When the model's only Al atom bonded to two N and two O in the amorphous Al2O3 in a stack of amorphous Al2O3 on amorphous Si3N4 is calculated with PBEsol on HSE06 geometries (remark: atoms' shifts narrowly missed their lab check; one small model of the interface; the frozen core made Al's shifts 12% off in test molecules), the initial-state Al 2p binding-energy shift (relative to the mean line inside the amorphous Al2O3) is -0.42 eV.